{"formula": "B-Ta2O5", "case": "titanium interstitial defect", "xc": "r²SCAN with HSE06 band edges", "remark": "a lower state may be missing; less sure for a partly filled d or f shell; the host's gap is unsure", "(3+/4+) defect level above the top of the valence band [eV]": 3.43, "(3+/4+) defect level below the bottom of the conduction band [eV]": 1.31}
{"formula": "Ti adsorbed on free-standing single-layer 2H-WSe2", "xc": "r²SCAN+rVV10", "remark": "such values missed their lab check", "(+/2+) defect level above the top of the valence band [eV]": -0.22, "(+/2+) defect level below the bottom of the conduction band [eV]": 1.93, "vacuum-referenced (+2/+1) charge transition level [eV]": -5.57}
{"formula": "β-Ga2O3", "sg": "C2/m, #12", "case": "nitrogen substituting for oxygen, on O bonded to 3 Ga at 1.87 Å on average, magnetization 0 μB per cell at charge +1 and 1 μB per cell at charge 0", "xc": "DFT (r2SCAN)", "remark": "this method missed its lab check", "(0/+) defect level above the top of the valence band [eV]": 0.54, "(0/+) defect level below the bottom of the conduction band [eV]": 2.48}
{"formula": "diamond cubic Si", "sg": "Fd-3m, #227", "case": "germanium interstitial defect, spin magnetic moments of 1 and 0 μB in charge states +1 and 0, respectively, metastable in charge state +1", "xc": "hybrid DFT (HSE06)", "remark": "one charge is never the lowest (negative U)", "(0/+) defect level above the top of the valence band [eV]": 0.29, "(0/+) defect level below the bottom of the conduction band [eV]": 0.84}
{"formula": "As2Se3", "sg": "C2/m, #12", "case": "silicon interstitial defect", "xc": "hybrid DFT (HSE06)", "remark": "a lower state may be missing; this method missed its lab check", "(0/2+) defect level above the top of the valence band [eV]": 0.78, "(0/2+) defect level below the bottom of the conduction band [eV]": 0.24}
{"formula": "zircon (ZrSiO4)", "case": "complex of a zirconium vacancy defect and a hydrogen interstitial defect, energetically preferred configuration in each charge state", "xc": "hybrid DFT (HSE06)", "remark": "not checked against measurements", "(3-/-) defect level above the top of the valence band [eV]": 1.86, "pressure derivative of the (-1/-3) level position above the valence-band maximum [meV/GPa]": 14, "rate of change with pressure of EC − ET for the (-1/-3) level [meV/GPa]": 13}
{"formula": "Zr-site Se in free-standing 1T-ZrSe2 single layer", "xc": "rev-vdW-DF2", "remark": "such values missed their lab check", "(0/2+) defect level above the top of the valence band [eV]": -0.71, "(0/2+) defect level below the bottom of the conduction band [eV]": 1.16, "vacuum-referenced (+2/0) charge transition level [eV]": -6.47, "(2-/0) defect level above the top of the valence band [eV]": 0.82, "(2-/0) defect level below the bottom of the conduction band [eV]": -0.36, "vacuum-referenced (0/-2) charge transition level [eV]": -4.94}
{"formula": "corundum (Al2O3)", "case": "osmium substituting for aluminum, net magnetization 2 μB (q = +3), 3 μB (q = +2)", "xc": "hybrid DFT (HSE06)", "(2+/3+) defect level above the top of the valence band [eV]": 0.14, "(2+/3+) defect level below the bottom of the conduction band [eV]": 7.97}
{"formula": "Sb adsorbed on free-standing single-layer h-BN", "xc": "r²SCAN+rVV10+SOC", "remark": "such values missed their lab check", "(0/+) defect level above the top of the valence band [eV]": 0.08, "vacuum-referenced (+1/0) charge transition level [eV]": -5.96, "(-/0) defect level above the top of the valence band [eV]": 4.21, "vacuum-referenced (0/-1) charge transition level [eV]": -1.83}
{"formula": "HfSiO4", "sg": "I41/amd", "case": "F on O's site next to a vacancy of Hf, in its lowest form at each charge", "xc": "DD-r²SCAN", "remark": "not checked against measurements", "(3-/-) defect level above the top of the valence band [eV]": 2.59, "pressure derivative of the (-1/-3) level position above the valence-band maximum [meV/GPa]": 16, "rate of change with pressure of EC − ET for the (-1/-3) level [meV/GPa]": 9}
{"formula": "trigonal Te", "sg": "P3121", "case": "P on Te's site", "xc": "r²SCAN+rVV10 with HSE06 band edges + a hydrogenic model with r²SCAN's band mass", "remark": "an unsure finite-size correction; spin-orbit coupling matters here, and is left out; this method missed its lab check", "(-/0) defect level above the top of the valence band [eV]": 0.00, "(-/0) defect level below the bottom of the conduction band [eV]": 0.61}
{"formula": "monoclinic HfO2", "sg": "P2_1/c, #14", "case": "chromium substituting for hafnium, net magnetization 2 μB (q = 0), 3 μB (q = -1)", "xc": "DD-r²SCAN", "(-/0) defect level above the top of the valence band [eV]": 1.64, "(-/0) defect level below the bottom of the conduction band [eV]": 4.94}